With r2SCAN+rVV10, we obtain for BaYbPBr in R3m a magnetic moment of 0.02 μ_B/atom.
With r2SCAN, we obtain for orthorhombic Fe2 Si7 U3 in Cmmm, #65 a formation energy of -0.43 eV atom⁻¹.
Calculations on Pt2Zn in Pnma with r2SCAN yield a DOS at the Fermi level (SOC included) of 0.50 per eV per atom and a cohesive energy Ec including the spin-orbit interaction of 4.34 eV atom⁻¹.
Calculations on Li5AlCl8 in Cmmm with r2SCAN+SOC yield a spin splitting of the valence band of 0.00 meV, a valence-band spin-splitting coefficient α of 0.00 eV Å, a spin splitting of the conduction band of 0.00 meV and a conduction-band spin-splitting coefficient α of 0.00 eV Å.
With r2SCAN+U, we obtain for orthorhombic Mo2 O8 U1 in Pban, #50 a magnetic moment of 0.00 μ_B/atom.
Calculations on tetragonal As3 Ca6 O2 in I4/mmm, #139 with r2SCAN yield a C11 of 96.9 GPa, a C12 of 48.1 GPa, a C13 of 36.8 GPa, a C33 of 104 GPa, a C44 of 29.4 GPa and a C66 of 49.6 GPa.
Calculations on orthorhombic Ir1 P1 W1 in Pnma, #62 with r2SCAN yield a calculated energy band gap of 0.00 eV.
Calculations on trigonal Sn2 Sr1 in P-3m1, #164 with r2SCAN yield a Fermi-level density of states of 0.087 per eV per atom.
Calculations on tetragonal Bi4 Hf1 Ti4 in I4/m, #87 with r2SCAN yield a G of 27.0 GPa, a Young's modulus of 69.4 GPa, a Poisson's ratio of 0.29, a density of 9.14 g/cc, a modulus of hydrostatic compression of 54.0 GPa and a universal elastic anisotropy index of 2.3.
With r2SCAN, we obtain for tetragonal Ag2 Ba3 Mg1 in P4/mmm, #123 a per-atom electron population of the occupied Ba(5p) states of 6.0, a normalized first moment of the occupied Ba 5p projected density of states about EF of -14.34 eV, a per-atom electron population of the occupied Ag(4d) states of 9.9 and a normalized first moment of the occupied Ag 4d projected density of states about EF of -4.85 eV.
Calculations on monoclinic C12H17NS2 in P2_1, #4 with r2SCAN+rVV10 yield a principal component of the electric field gradient at the nitrogen site of -10.0 ×10²¹ V/m², a η of the EFG at N of 0.31, a magnitude of CQ(N) of 4.96 MHz and a highest ν_NQR(N) of 4.10 MHz.
With r2SCAN+rVV10, we obtain for triclinic C12H14Cl2O5S in P-1, #2 a hole effective mass mh* at 8° from [010] of 5.8 m_0 and a mh* at 20° from [011] of 17 m_0.
Calculations on Li2RhSi2 in R-3m with r2SCAN yield a Fermi-level density of states of 0.23 per eV per atom.
Calculations on Co2GaAl in Fm-3m with r2SCAN yield a σ_abs/V for a small spherical nanoparticle in water at λ = 400–700 nm of 19 μm²/μm³ and a σ_abs/V for a small spherical nanoparticle in water at λ = 700–1350 nm of 5.7 μm²/μm³.
With r2SCAN+rVV10, we obtain for monoclinic In8 S3 Te12 in C2/c, #15 an electron effective mass along the a axis of 0.22 m_0, an electron effective mass perpendicular to the ab plane of 0.92 m_0 and an electron effective mass along b of 1.0 m_0.
With HSE06, we obtain for rhombohedral O4 Se1 Tl1 in R-3, #148 a calculated smallest direct band-gap energy Eg,dir of 3.96 eV, a calculated band gap including spin-orbit coupling of 3.14 eV and a calculated Eg^dir (with SOC) of 3.97 eV.
Calculations on tetragonal Co5 Sc1 Ti4 in P4/mmm, #123 with r2SCAN yield a minimum Ti–Co interatomic distance of 2.53 angstrom and a minimum Sc–Co interatomic distance of 2.75 angstrom.
With r2SCAN+rVV10, we obtain for triclinic C13H14CuN4O2S in P-1, #2 a principal component of the electric field gradient at the copper site of 5.57 ×10²¹ V/m², a η of the EFG at Cu of 0.29, a magnitude of CQ(Cu) of 29.6 MHz, a highest ν_NQR(Cu) of 15.0 MHz, a principal component of the electric field gradient at the sulfur site of 19.8 ×10²¹ V/m² and a η of the EFG at S of 0.26.
With r2SCAN+U, we obtain for triclinic Ca1 Mn2 O14 P4 in P1, #1 a principal component of the electric field gradient at the calcium site of -3.45 ×10²¹ V/m², a η of the EFG at Ca of 0.88, a magnitude of CQ(Ca) of 3.40 MHz and a highest ν_NQR(Ca) of 0.670 MHz.
Calculations on cubic Cu4 Nb1 Ru1 in F-43m, #216 with r2SCAN yield a G of 80.0 GPa, a Young's modulus of 213 GPa, a Poisson's ratio of 0.33, a density of 9.83 g/cc, a modulus of hydrostatic compression of 212 GPa and a universal elastic anisotropy index of 0.22.
With r2SCAN, we obtain for tetragonal Cu1 Ni1 in P4/nmm, #129 a luminous transmittance of a 10 nm thick film of 25 %, a width of the energy range where the principal components of Re ε differ in sign of 0.00 eV and an absorptive part ε2 of the interband dielectric function averaged from 800 to 2500 nm of 38.
Calculations on triclinic C4H8AgFN8 in P-1, #2 with r2SCAN+rVV10 shifted to the HSE06 gap yield a long-wavelength refractive index of 1.76, an electronic dielectric constant of 3.08, a refractive index at 589 nm of 1.79, a birefringence in the long-wavelength limit of 0.443, a birefringence at 589 nm of 0.482 and an Abbe no. of 31.
With r2SCAN, we obtain for orthorhombic In1 Mg1 Sc1 Sn1 in Pmmm, #47 an imaginary part of the dielectric constant due to interband transitions at 0.5 eV of 41, an imaginary part of the dielectric constant due to interband transitions at 0.75 eV of 25, an imaginary part of the dielectric constant due to interband transitions at 1 eV of 24, an imaginary part of the dielectric constant due to interband transitions at 1.25 eV of 24, an imaginary part of the dielectric constant due to interband transitions at 1.5 eV of 36 and an imaginary part of the dielectric constant due to interband transitions at 2 eV of 23.
With r2SCAN, we obtain for hexagonal La5 P1 Si3 in P6_3/mcm, #193 a Fermi-level density of states of 0.058 per eV per atom.